Calculated properties

r²SCAN gives La2AuZn16 (space group R3m, No. 160) a field gradient Vzz (Au) of -4.90 ×10²¹ V/m², a field gradient's asymmetry (Au) of 0.00, a quadrupole coupling size (Au) of 64.8 MHz and a highest NQR line (Au) of 32.4 MHz.

r²SCAN predicts that La2Rh3IrGe4 (space group P-4m2, No. 115) has a field gradient Vzz (Ir) of 5.37 ×10²¹ V/m² and a field gradient's asymmetry (Ir) of 0.00.

r²SCAN predicts that EuOsIrSi2 (space group I-4m2, No. 119) has a field gradient Vzz (Os) of 10.8 ×10²¹ V/m² and a field gradient's asymmetry (Os) of 0.00.

r²SCAN gives SrCa2Ir (space group Pnma, No. 62) a field gradient Vzz (Ir) of 9.50 ×10²¹ V/m², a field gradient's asymmetry (Ir) of 0.08, a quadrupole coupling size (Ir) of 187 MHz and a highest NQR line (Ir) of 93.8 MHz.

r²SCAN predicts that Ba2HgO3 (space group R-3m) has a field gradient Vzz (Hg) of -77.8 ×10²¹ V/m² and a field gradient's asymmetry (Hg) of 0.00.

r²SCAN predicts that SrPtZn2 (space group R-3m, No. 166) has a field gradient Vzz (Pt) of 15.4 ×10²¹ V/m² and a field gradient's asymmetry (Pt) of 0.00.

r²SCAN predicts that Sc2PtGa3 (space group Fmmm, No. 69) has a field gradient Vzz (Pt) of 27.7 ×10²¹ V/m² and a field gradient's asymmetry (Pt) of 0.00.

r²SCAN gives Ti3Rh2IrGa3 (space group P-62m, No. 189) a field gradient Vzz (Ir) of 33.7 ×10²¹ V/m², a field gradient's asymmetry (Ir) of 0.00, a quadrupole coupling size (Ir) of 664 MHz and a highest NQR line (Ir) of 332 MHz.